| formula | case | functional | remark | result |
|---|---|---|---|---|
| 4-layer WSe2 with AbA BcB CaC AcA stacking | sites lettered from the bottom, anions in capitals | HSE06 on r²SCAN+rVV10 geometries | not checked against measurements | vacuum-aligned VBM at Γ (upper-side vacuum) -5.283 eV; layer 1 contribution to the VBM (layers counted from the bottom) 6 %; layer 2 contribution to the VBM (layers counted from the bottom) 32 %; layer 3 contribution to the VBM (layers counted from the bottom) 48 %; layer 4 contribution to the VBM (layers counted from the bottom) 14 %; conduction-band minimum (CBM) located 0.53 of the way from Γ to K, measured from the upper-surface vacuum level -3.610 eV |
| substitutional Ru at the Ti site 1.3 Å below the Al-terminated Al3Ti(110) surface | - | rev-vdW-DF2 | - | h_Ru above the clean-surface top atomic plane -1.46 Å; off-site displacement of Ru 0.21 Å; shortest d(Ru–Al) 2.52 Å; Bader effective charge of Ru -2.27 e; maximal displacement magnitude among host atoms 0.08 Å |
| aqueous I⁻ | singlet | B3LYP-D4/C-PCM with 12 explicit outer waters | - | ⟨nHB⟩ donated to outer-shell waters 0.0; average number of solute–outer water hydrogen bonds with the solute as acceptor 4.3 |
| one absorbed water molecule (undissociated or split into a hydroxyl pair) in an amorphous oxide with cation ratio In:Ga:Zn = 3:1:2 | charge 0, as two hydroxyls, with O bonded to Zn at 1.97 Å, Zn at 2.04 Å, In at 2.34 Å, and O bonded to Zn at 1.95 Å, Zn at 2.16 Å, In at 2.28 Å | r²SCAN | a learned potential made the glass | highest harmonic wavenumber of the defect with the host atoms frozen 3268 cm^-1; average net Bader charge on that O -1.28 e |
| amorphous Si3N4 terminated with 4.3 F atoms and 4.3 NH groups per nm² | etch step (*N)3SiF + HCl(g) → (*N)2SiClF + *NH (HCl breaking the Si-N back bond), at the Si that starts bonded to F at 1.58, N at 1.73, N at 1.77 and N at 1.80 Å, whose 1.77 Å bond breaks, 1.16 nm² cell | r²SCAN+rVV10 | its edge-sharing tetrahedra may be unusually reactive; one patch of a glass that a learned potential made; one site of one small amorphous model; the surface is metastable, as it has a lower form | change Δp in the outward component of the cell's electric dipole moment from the starting surface to the final state with products adsorbed 0.08 e Å |
| clean Ru(0001) surface | methoxytrimethylsilane adsorbed, 1.01 nm² cell, gas at 10 Pa | transition-state theory on rev-vdW-DF2//r²SCAN+rVV10 | this method missed its lab check on desorption | common logarithm of the fraction of sites occupied by the intact molecule at equilibrium at 250 °C, disregarding reactions -7.0 |
| the gas-phase reaction GeMe4 + H2O → GeMe3(OH) + CH4 | - | transition-state theory on CCSD(T)//PBE0-D3(BJ) | not checked against measurements; the barrier from the reactants' complex may be much higher | log10 k_eff (s⁻¹) per molecule at 100 Pa co-reactant pressure and 200 °C -20.8; log10 k_eff (s⁻¹) per molecule at 100 Pa co-reactant pressure and 300 °C -16.5; log10 k_eff (s⁻¹) per molecule at 100 Pa co-reactant pressure and 400 °C -13.6 |
| the aqueous cleavage of the Si-O bond of SiF2-O in the ring SiF2O(SiH2O)4 (a cluster model of SiO2) by water | 3 further explicit waters, in pure water, associative path | B3LYP-D4/C-PCM | this method missed its lab check | ΔG(lower → upper point) at T = 25 °C using the barrier-determining pair from ωB97M-V 41.3 kJ mol⁻¹ |
| gaseous SiOI2⁺ | doublet, cation of: diiodooxosilicon | ωB97X-D3(BJ) | - | Hirshfeld charge on Si 0.49 e; Hirshfeld charge on O -0.10 e; partial charge per I atom (Hirshfeld) 0.30 e; Hirshfeld spin population on the Si atom 0.02; Hirshfeld spin population on the O atom 0.84; integrated spin density on each I atom (Hirshfeld partitioning) 0.07 |
| tetragonal (P42/nmc) ZrO2 with N on 3.12% of the anion sites and H on 3.12% of the anion sites | stress-free, Zr32O60N2H2 cell | r²SCAN+rVV10 | - | average dynamical charge of Zr, Born (transverse) 5.45 e; average dynamical charge of O, Born (transverse) -2.76 e; average dynamical charge of H, Born (transverse) -0.96 e; average dynamical charge of N, Born (transverse) -3.53 e |
| amorphous SiO2 substrate (OH coverage 4.1 nm⁻²) on which Mo(CO)6 has reacted to give surface-bound Mo(CO)5 and free CO | H2 adsorbed, 1.45 nm² cell, gas at 10 Pa | transition-state theory on HSE06-D3(BJ)//r²SCAN+rVV10 | not checked against measurements; one patch of a glass that a learned potential made; the slab has a lower form | common logarithm of the fraction of sites occupied by the intact molecule at equilibrium at 250 °C, disregarding reactions -5.9 |
| amorphous phase of In-Ga-Zn-O with 2:1:1 cation stoichiometry | In atom (bonded to 5 O; 3.30 Å from the defect) at interstitial H (charge +1; as a hydroxyl; nearest metals Zn at 2.5 Å, In at 2.7 Å, In at 2.8 Å, In at 3.2 Å and In at 3.2 Å) | r²SCAN | such values missed their lab check, which had only other elements; a learned potential made the glass | C_Q (e²qQ/h) of ¹¹⁵In 212 MHz; electric field gradient asymmetry parameter 0.65 |
| gas-phase dissociative electron attachment e⁻ + BMe2(OAc) → BMe(OAc)⁻ + CH3 | - | CCSD(T)//ωB97X-D3(BJ) | not checked against measurements | 0 K thermochemical limit for the reaction 2.73 eV |
| gas-phase dissociation Ti(allyl)Cl3⁺ (rearranged) → Ti(allyl)Cl2 + Cl⁺ | - | ωB97M-V//ωB97X-D3(BJ) | not checked against measurements | dissociation energy at 0 K 7.84 eV |
| amorphous In-Ga-Zn oxide (In:Ga:Zn = 1:3:6) | In atom (neighbours O at 2.06, 2.08, 2.14, 2.23, 2.30 and 2.32 Å; nearest metal Zn at 3.01 Å; 4.32 Å from the defect) at an O vacancy holding two H (charge +1; as two H on metals; the missing O was bonded to 4 Zn; nearest metals Zn at 1.8 Å, Zn at 2.1 Å, Zn at 2.5 Å, Zn at 2.8 Å and Ga at 3.4 Å) | r²SCAN | a learned potential made the glass; the structure isn't a minimum in HSE06; this form is never the stable one in HSE06 | atomic s spin population ρs in the PAW sphere -0.003 electrons; l = 1 projected spin population in the atom's PAW augmentation sphere -0.001 electrons; d component of the site-projected spin magnetisation (PAW sphere) 0.003 electrons |
| gas-phase dissociative ionization e⁻ + BEtCl2 → BEtCl + Cl⁺ + 2 e⁻ | - | ωB97M-V//ωB97X-D3(BJ) | not checked against measurements | 0 K thermochemical limit for the reaction 18.30 eV |